Calculated properties

trigonal CaWON$_{2}$ in P3$_{2}$ was studied in rev-vdW-DF2, where its total magnetic moment per atom equals 0.00 μB/atom.
CrB-type ScSi in Cmcm was studied in r2SCAN, where its total magnetic moment per atom equals 0.00 μB/atom.
Within r2SCAN, Sc3SiSe2 in C2/m is found to have a total magnetic moment per atom of 0.00 μB/atom.
Within r2SCAN, tetragonal NaCoAs (sodium cobalt arsenide) in P4/nmm (remark: the magnetic order is undecided) is found to have a total magnetic moment per atom of 0.00 μB/atom.
cubic FeHfTe (iron hafnium telluride) in F-43m was studied in r²SCAN+rVV10, where its total magnetic moment per atom equals 0.00 μB/atom.
Within r2SCAN, rhombohedral intermetallic Mg$_{3}$Cu$_{8}$Sn in R3m is found to have a total magnetic moment per atom of 0.00 μB/atom.
orthorhombic NaAlI$_{4}$ (sodium aluminum iodide) in Pnna was studied in r2SCAN, where its total magnetic moment per atom equals 0.00 μB/atom.
Within HSE06, hexagonal Be$_{3}$AlN$_{3}$ (beryllium aluminum nitride) in P6$_{3}$/mmc is found to have a total magnetic moment per atom of 0.00 μB/atom.
Within r²SCAN+rVV10, tetragonal SnSbAs in P4/nmm is found to have a total magnetic moment per atom of 0.00 μB/atom.
tetragonal intermetallic La$_{8}$TcNi in I-4m2 was studied in r2SCAN, where its total magnetic moment per atom equals 0.00 μB/atom.
orthorhombic ScMgB$_{4}$ (scandium magnesium boride) in Pmmm was studied in r2SCAN, where its total magnetic moment per atom equals 0.00 μB/atom.
cubic Sc$_{3}$AlO (scandium aluminum oxide) in Pm-3m was studied in r²SCAN+rVV10, where its total magnetic moment per atom equals 0.00 μB/atom.
monoclinic BaC$_{2}$O$_{5}$ (barium pyrocarbonate) in C2/c was studied in HSE06, where its total magnetic moment per atom equals 0.00 μB/atom.
Within r2SCAN, monoclinic Mo$_{2}$AlGe$_{3}$ (molybdenum aluminum germanide) in C2 is found to have a total magnetic moment per atom of 0.12 μB/atom.
Within PBEsol, trigonal LiCaPO$_{4}$ (lithium calcium orthophosphate) in P31c is found to have a total magnetic moment per atom of 0.00 μB/atom.
Within r²SCAN+rVV10, Cd4SbP3 in P21 is found to have a total magnetic moment per atom of 0.00 μB/atom.
Cu2ZrO4 in I41/a was studied in r²SCAN+U, where its total magnetic moment per atom equals 0.00 μB/atom.
rhombohedral ordered Hg$_{0.125}$Cd$_{0.875}$S$_{2}$ in R-3 was studied in r²SCAN+rVV10, where its total magnetic moment per atom equals 0.00 μB/atom.
Within HSE06, orthorhombic K$_{2}$B$_{2}$S$_{5}$ in Aea2 is found to have a total magnetic moment per atom of 0.00 μB/atom.
Within r²SCAN0, Na6Tb8O12(O2)3 in P21/c (remark: 4f moments left out) is found to have a total magnetic moment per atom of 0.00 μB/atom.
Pt3AuInBi2Te in P3m1 was studied in r2SCAN, where its total magnetic moment per atom equals 0.00 μB/atom.
cubic Sc$_{2}$AlO$_{4}$ (scandium aluminum oxide) in Fd-3m was studied in r2SCAN, where its total magnetic moment per atom equals 0.00 μB/atom.
hexagonal intermetallic Au$_{5}$Pb in P6/mmm was studied in PBEsol, where its total magnetic moment per atom equals 0.00 μB/atom.
Within r2SCAN, orthorhombic SrTiO$_{3}$ (strontium titanium trioxide) in Ima2 is found to have a total magnetic moment per atom of 0.00 μB/atom.
LiCaAlBi2 in P2/m was studied in HSE06, where its total magnetic moment per atom equals 0.00 μB/atom.
orthorhombic TeSeO$_{4}$ in Pbam was studied in r²SCAN+rVV10, where its total magnetic moment per atom equals 0.00 μB/atom.
rhombohedral NiPtO$_{3}$ (nickel platinum oxide) in R-3 was studied in r2SCAN, where its total magnetic moment per atom equals 0.00 μB/atom.
rhombohedral Li$_{2}$CaSn$_{2}$Te$_{4}$ (lithium calcium tin telluride) in R-3m was studied in r²SCAN+rVV10, where its total magnetic moment per atom equals 0.00 μB/atom.
orthorhombic indium(II) sulfide in Pnnm was studied in HSE06+D3, where its total magnetic moment per atom equals 0.00 μB/atom.
Within r²SCAN+rVV10, triclinic Zn$_{7}$Al$_{2}$O$_{14}$H$_{14}$Br$_{6}$F$_{4}$ in P-1 is found to have a total magnetic moment per atom of 0.00 μB/atom.
Within r2SCAN, monoclinic intermetallic Ni$_{2}$Cu$_{3}$ in C2/m is found to have a total magnetic moment per atom of 0.00 μB/atom.
cubic Ba$_{2}$HfTaO$_{6}$ (barium hafnium tantalum oxide) in Fm-3m was studied in r2SCAN, where its total magnetic moment per atom equals 0.00 μB/atom.